Calculations on niobium substituting for aluminum in Al2SbAs in P-4m2 (alloy with an ordered atomic arrangement) with HSE06 yield a zero-phonon line for electron capture in charge state +1 of 1.05 eV, a reorganisation energy λ for electron capture by a centre of charge +1 of 0.13 eV, an avg. phonon energy (e⁻ capture at q = +1) of 32 meV, a Huang–Rhys factor (lower bound) for electron capture in the +1 charge state of 4.2, a classical barrier for nonradiative electron capture in the +1 charge state of 1.58 eV and an emission maximum assuming radiative electron capture by a center of charge +1 of 0.92 eV.